DFT results

With DFT (r2SCAN), we obtain for an O atom (bonded to 2 In and 1 Ga; 3.13 Å from the defect) at an O vacancy (charge 0; the missing O was bonded to 1 In, 1 Ga and 1 Zn; nearest metals Ga at 1.4 Å, Zn at 1.8 Å, In at 2.2 Å, Zn at 3.0 Å and In at 3.5 Å) in reduced-density amorphous InGaZnO4 (ρ = 5.24 g cm⁻³) (remark: not checked against measurements; a learned potential made the glass; with the core hole its sign may differ) an initial-state chemical shift of the O 1s binding energy from its mean in the defect-free film of -0.14 eV and a change in the atom's initial-state O 1s binding energy on introducing the defect of -0.01 eV.